DFT results

## trigonal barium magnesium zinc phosphide (BaMgZnP2) (P3m1, trigonal)
r²SCAN+rVV10 results
mass per unit volume: 4.12 g cm⁻³
energy relative to competing phases: 30 meV atom⁻¹
energy of cohesion: 3.53 eV/atom

## cubic Sr4Zn4Sn19 intermetallic (I-43m, cubic)
DFT (r2SCAN) results
mass per unit volume: 5.79 g cm⁻³
energy relative to competing phases: 61 meV atom⁻¹
energy of cohesion: 3.00 eV/atom

## Ag3CdIn4 (P1)
r²SCAN+rVV10 results
mass per unit volume: 8.51 g cm⁻³
energy relative to competing phases: 53 meV atom⁻¹
energy of cohesion: 2.67 eV/atom
density of states at the Fermi level: 0.29 per eV per atom

## triclinic CuZnGe3P5 (P1, triclinic)
r²SCAN+rVV10 results
mass per unit volume: 4.33 g cm⁻³
energy relative to competing phases: 7 meV atom⁻¹
energy of cohesion: 3.76 eV/atom

## lithium niobate-type MgTiO3
r²SCAN+U results
mass per unit volume: 3.91 g cm⁻³
observed: MgTiO3 (hexagonal, R-3): density = 3.85 g/cm³ (298 K)

## CaTh3P4 (Pm-3m)
DFT (r2SCAN) results
mass per unit volume: 7.08 g cm⁻³
energy relative to competing phases: -9 meV atom⁻¹
energy of cohesion: 5.89 eV/atom
density of states at the Fermi level: 0.29 per eV per atom

## orthorhombic Zn2AlPN4 (Aem2, orthorhombic)
DFT (r2SCAN) results
mass per unit volume: 4.89 g cm⁻³
energy of cohesion: 4.47 eV/atom

## delafossite CuGaO2
r²SCAN+U results
mass per unit volume: 6.28 g cm⁻³
energy relative to competing phases: -27 meV atom⁻¹
observed: density = 6.034 g/cm³ (X-ray)

## trigonal Ga4Ge2As4H5BrCl4 (P3m1, trigonal)
r²SCAN+rVV10 results
mass per unit volume: 3.64 g cm⁻³
energy relative to competing phases: 48 meV atom⁻¹
energy of cohesion: 3.03 eV/atom

## BeP2 (P21/c)
DFT (r2SCAN) results
mass per unit volume: 2.41 g cm⁻³
energy relative to competing phases: -210 meV atom⁻¹
energy of cohesion: 3.92 eV/atom
observed: BeP2 (phase not stated): density = 2.49 g/cm³

## monoclinic Mo2SiO8 (C2, monoclinic)
vdW-DF3-opt2 results
mass per unit volume: 3.94 g cm⁻³
energy relative to competing phases: 88 meV atom⁻¹

## trigonal Ca6N3IBr2 (P-3m1, trigonal)
DFT (r2SCAN) results
mass per unit volume: 3.72 g cm⁻³
energy relative to competing phases: 4 meV atom⁻¹
energy of cohesion: 4.12 eV/atom